Calculated properties

gas-phase oxidative addition of N$_2$H$_4$ to CuCl to form Cu(NH$_2$)$_2$Cl by ωB97X-D3(BJ) (remark: spin-contaminated) → N–N distance of the broken bond in the product 3.54 Å, Mayer bond order between the formerly bonded N atoms in the product 0.05, Cu-N distance (shorter new bond in the product) 1.80 Å, Cu-N Mayer bond order (shorter new bond in the product) 1.06, Cu-N distance (longer new bond in the product) 1.92 Å, Cu-N Mayer bond order (longer new bond in the product) 0.59
gas-phase RhCl(CO) + N$_2$H$_4$ → Rh(NH$_2$)$_2$Cl(CO) oxidative addition transition state, triplet path by ωB97X-D3(BJ) → N–N distance of the bond being broken 1.88 Å, MBO of the breaking N–N bond 0.63, Rh-N distance (shorter forming bond) 2.01 Å, Rh-N Mayer bond order (shorter forming bond) 0.58, Rh-N distance (longer forming bond) 2.06 Å, Rh-N Mayer bond order (longer forming bond) 0.64
the gas-phase oxidative addition W(CO)5 + N2H4 → W(NH2)2(CO)5 by ωB97X-D3(BJ) (remark: a species has a lower, rearranged form) → N–N distance of the broken bond in the product 4.07 Å, Mayer bond order between the formerly bonded N atoms in the product 0.04, d(W–N) of the new bond in the product 2.12 Å, Mayer bond order (MBO) of the newly formed W–N bond in the product 0.81, Hirshfeld charge at the W center of the product 0.20 e
the reactant complex of the gas-phase oxidative addition RhCl(PF3)2 + N2H4 → Rh(NH2)2Cl(PF3)2, singlet by ωB97X-D3(BJ) → internuclear distance R(N-N) of the bond that undergoes scission 1.44 Å, Mayer bond order of the breaking N–N bond 1.08, Rh–N bond length (shorter bond formed by the reaction) 2.15 Å, Rh–N bond order (Mayer) for the shorter of the bonds formed in the reaction 0.45, Rh–N distance for the longer bond formed in the reaction 2.97 Å, rhodium–nitrogen Mayer bond order for the longer bond formed during the reaction 0.04